Calculated properties

MS2 run on ordered Sn0.5Si0.5C (I-42d, no. 122) (remark: doubtful: it includes the strain energy of another functional's geometry) finished: enthalpy of formation = 0.28 eV per atom
DFT-r2SCAN run on ZrZnSi (P-62m, no. 189) finished: enthalpy of formation = -0.55 eV per atom
DFT-PBEsol run on CoTe (P63/mmc, no. 194) (remark: doubtful: it includes the strain energy of another functional's geometry) finished: enthalpy of formation = -0.10 eV per atom [measured: formation enthalpy = -38 kJ/mol (298 K)]
DFT-PBEsol run on GeSc2Te4 (I-4m2) finished: enthalpy of formation = -0.82 eV per atom
SevenNet-0 (machine-learned potential) run on KYF4 (R-3m) finished: enthalpy of formation = -3.68 eV per atom
MACE-MPA-0 (machine-learned potential) run on NiSnC (F-43m, no. 216) finished: enthalpy of formation = 1.16 eV per atom
PET-MAD-S 1.6+D3(BJ) (machine-learned potential) run on wurtzite GaP (P63mc) finished: enthalpy of formation = -0.51 eV per atom [measured: GaP (cubic, F-43m): formation enthalpy = -102 kJ/mol]
DFT-PBEsol run on NaBa4Bi3O (I4/mcm, no. 140) finished: enthalpy of formation = -1.25 eV per atom
DFT-r2SCAN run on Hg2BiBr (R-3m) finished: enthalpy of formation = -0.13 eV per atom
DFT-PBE run on LaH2F (P4/mmm, no. 123) finished: enthalpy of formation = -1.53 eV per atom
DFT-PBE run on ErMnGe (Pnma, no. 62) finished: enthalpy of formation = -0.53 eV per atom
DFT-r2SCAN run on LaRu3GeSi (P6/mmm, no. 191) (remark: doubtful: it includes the strain energy of another functional's geometry) finished: enthalpy of formation = -0.57 eV per atom
DFT-PBE run on Lu3ZrS4 (Pm-3m) finished: enthalpy of formation = -1.70 eV per atom
vdW-DF-cx run on HfWSi4 (Amm2, no. 38) finished: enthalpy of formation = -0.26 eV per atom
MACE-MPA-0 (machine-learned potential) run on MgPbSn (Fmmm) finished: enthalpy of formation = -0.01 eV per atom
PET-OMAD-S+D3(BJ) (machine-learned potential) run on ordered WS1.5Se0.5 (Pmn21, no. 31) finished: enthalpy of formation = -0.91 eV per atom